compound  symmetry  functional  ρ [g/cm³]  decomposition energy ΔEd (compound minus competing phases) [meV/atom]  energy of cohesion [eV per atom]  density of states at the Fermi level [per eV per atom]
Ti2Ta9S2  I4/mmm  r²SCAN  12.94  42  7.16  0.92